{"compound": "cubic IrPdCuGa", "space_group": "F-43m", "system": "neutral Cu on the Ga site (CuGa), vs. pure elements, 32 atoms/cell", "method": "PBEsol", "defect formation energy [eV]": 1.83}
{"compound": "trigonal NiAuAgIn2", "space_group": "P3m1", "system": "neutral interstitial B atom (B_{i}), vs. pure elements, 30 atoms/cell", "method": "PBEsol", "remark": "doubtful: the cells may differ in a second way, such as a distortion that only some of them made, so their differences needn't come from the stated change", "defect formation energy [eV]": 0.86}
{"compound": "La3Ag5Zn6", "space_group": "C2/m", "system": "neutral La vacancy (18-fold site), 28-atom cell, from the pure elements", "method": "r2SCAN+D4", "defect formation energy [eV]": 2.82}
{"compound": "Ti2Nb8Ge3Si3", "space_group": "P1", "system": "neutral Ge-on-Nb antisite (site 2 of 4), 32-atom cell, from the pure elements", "method": "HSE06", "remark": "doubtful: it includes the strain energy of another functional's geometry", "defect formation energy [eV]": 2.14}
{"compound": "tetragonal Al3P2As", "space_group": "P-4m2", "system": "neutral Al vacancy (VAl) (site 2 of 4), vs. pure elements, 48 atoms/cell", "method": "LDA", "remark": "doubtful: it includes the strain energy of another functional's geometry", "defect formation energy [eV]": 4.35}
{"compound": "monoclinic Ti2CoCu3Al2", "space_group": "Pm", "system": "neutral Ti on the Al site (TiAl) (5-fold site), vs. pure elements, 32 atoms/cell", "method": "r2SCAN", "defect formation energy [eV]": 0.23}
{"compound": "cubic Mg3ZnO4", "space_group": "P-43m", "system": "neutral O vacancy (VO), vs. pure elements, 32 atoms/cell", "method": "PBEsol+D3(BJ)", "remark": "doubtful: it includes the strain energy of another functional's geometry", "defect formation energy [eV]": 5.52}
{"compound": "Rb3NaBe2F8", "space_group": "P-3m1", "system": "neutral F vacancy (5-fold site), 28-atom cell, from the pure elements", "method": "r2SCAN+D4", "defect formation energy [eV]": 7.22}
{"compound": "trigonal CdZn7S6Te2", "space_group": "P3m1", "system": "neutral native Zn interstitial (Zn_{i}), vs. pure elements, 48 atoms/cell", "method": "r2SCAN+rVV10+SOC", "remark": "doubtful: it includes the strain energy of another functional's geometry", "defect formation energy [eV]": 2.30}
{"compound": "SrCaIr2Si2", "space_group": "P4mm", "system": "neutral Ca-on-Sr antisite, 24-atom cell, from the pure elements", "method": "PBEsol", "defect formation energy [eV]": -0.12}
{"compound": "Ga2TeS", "system": "neutral S vacancy in a sheet, 48-atom cell, from the pure elements", "method": "PBEsol", "defect formation energy [eV]": 3.31}
{"compound": "monoclinic In6P4AsSb", "space_group": "C2", "system": "neutral P vacancy (VP) (site 1 of 4), vs. pure elements, 36 atoms/cell", "method": "r2SCAN+D3(BJ)-ATM", "defect formation energy [eV]": 2.75}
{"compound": "triclinic zinc metatitanate (ZnTiO3)", "space_group": "P-1", "system": "neutral O vacancy (VO) (4-fold site), vs. pure elements, 30 atoms/cell", "method": "HSE06", "defect formation energy [eV]": 4.87}
{"compound": "Cd3ZnSn2O8", "space_group": "Imm2", "system": "neutral Cd-on-Sn antisite, 28-atom cell, from the pure elements", "method": "vdW-DF2", "remark": "doubtful: it includes the strain energy of another functional's geometry", "defect formation energy [eV]": 3.96}
{"compound": "Co5Ni2Al5", "space_group": "C2", "system": "neutral Co vacancy (next to 2 Al, 8 Co and 2 Ni), 36-atom cell, from the pure elements", "method": "HSE06", "remark": "doubtful: it includes the strain energy of another functional's geometry", "defect formation energy [eV]": 0.71}
{"compound": "monoclinic In5Al3As8", "space_group": "Cm", "system": "neutral In vacancy (VIn) (site 4 of 5), vs. pure elements, 32 atoms/cell", "method": "HSE06", "remark": "doubtful: it includes the strain energy of another functional's geometry", "defect formation energy [eV]": 4.40}
{"compound": "monoclinic SrCrF5", "space_group": "C2/c", "system": "neutral F vacancy (VF) (site 1 of 3), vs. pure elements, 28 atoms/cell", "method": "r2SCAN", "defect formation energy [eV]": 5.51}
{"compound": "ZrNi3Ge2", "space_group": "P63/mmc", "system": "neutral Zr vacancy, 36-atom cell, from the pure elements", "method": "r2SCAN+rVV10", "defect formation energy [eV]": 3.69}
{"compound": "CsTiO6I", "space_group": "P312", "system": "neutral Cs interstitial, 27-atom cell, from the pure elements", "method": "r2SCAN", "defect formation energy [eV]": -1.27}
{"compound": "monoclinic In3Ga3SeTe5", "space_group": "Cm", "system": "neutral Ga vacancy (VGa) (site 3 of 3), vs. pure elements, 36 atoms/cell", "method": "OFR2", "remark": "doubtful: it includes the strain energy of another functional's geometry", "defect formation energy [eV]": 2.11}
{"compound": "monoclinic Ti5Co6Cu", "space_group": "C2/m", "system": "neutral Co vacancy (VCo) (14-fold site), vs. pure elements, 24 atoms/cell", "method": "MS-PBEl", "remark": "doubtful: it includes the strain energy of another functional's geometry", "defect formation energy [eV]": 1.10}
{"compound": "rhombohedral Mo2Ru4CuAl", "space_group": "R-3m", "system": "neutral Ru vacancy (VRu) (8-fold site), vs. pure elements, 32 atoms/cell", "method": "PET-OMat-S (machine-learned potential)", "defect formation energy [eV]": 1.60}
{"compound": "Ni6AuAg3In2", "space_group": "P3m1", "system": "neutral Au-on-In antisite (13-fold site), 36-atom cell, from the pure elements", "method": "PET-OMat-S (machine-learned potential)", "defect formation energy [eV]": 0.53}
{"compound": "triclinic InAl3As3Sb", "space_group": "P1", "system": "neutral Sb on the Al site (SbAl) (next to 2 As and 2 Sb), vs. pure elements, 32 atoms/cell", "method": "LDA", "remark": "doubtful: it includes the strain energy of another functional's geometry", "defect formation energy [eV]": 2.07}
{"compound": "triclinic Ta3As", "space_group": "P1", "system": "neutral interstitial C atom (C_{i}), As-rich case, periodic cell with 32 atoms", "method": "HSE06", "remark": "doubtful: it includes the strain energy of another functional's geometry", "defect formation energy [eV]": 0.68}
{"compound": "Zr2NiAsP", "space_group": "P63/mmc", "system": "neutral Ni-on-As antisite, 30-atom cell, from the pure elements", "method": "r2SCAN+rVV10", "defect formation energy [eV]": 3.08}
{"compound": "rhombohedral rubidium tin trichloride (RbSnCl3)", "space_group": "R-3", "system": "neutral Rb vacancy (VRb), vs. pure elements, 30 atoms/cell", "method": "HSE06", "remark": "doubtful: it includes the strain energy of another functional's geometry", "defect formation energy [eV]": 4.52}
{"compound": "PbCdSn2Se4", "space_group": "P2/m", "system": "neutral Sn-on-Cd antisite, 32-atom cell, from the pure elements", "method": "PBEsol", "defect formation energy [eV]": -0.05}
{"compound": "trigonal Cd2Hg2SSe3", "space_group": "P3m1", "system": "neutral S vacancy (VS), vs. pure elements, 32 atoms/cell", "method": "HSE06", "remark": "doubtful: it includes the strain energy of another functional's geometry", "defect formation energy [eV]": 1.67}
{"compound": "monoclinic Li2TaO3", "space_group": "C2/m", "system": "neutral Ta vacancy (VTa), vs. pure elements, 36 atoms/cell", "method": "WC", "remark": "doubtful: it includes the strain energy of another functional's geometry", "defect formation energy [eV]": -0.36}
{"compound": "orthorhombic RhPt5In2", "space_group": "Pbam", "system": "neutral Rh on the In site (RhIn), vs. pure elements, 32 atoms/cell", "method": "PBEsol", "defect formation energy [eV]": 1.56}
{"compound": "W3ReS2Se6", "space_group": "Pm", "system": "neutral Se vacancy (site 5 of 6), 24-atom cell, from the pure elements", "method": "r2SCAN+rVV10", "defect formation energy [eV]": 2.17}